First-principles data

Crystal	Space group	Method	Cell volume per atom [Å³ per atom]
BiSbSTe₂	No. 160	LDA	28
In3GaSe3S	P3m1	MACE-MPA-0+D3(BJ) (machine-learned potential)	28
CdAs₂ (cadmium arsenide)	No. 98	r2SCAN	25
Ba2TiSnO6	Fm-3m	PBE+U	14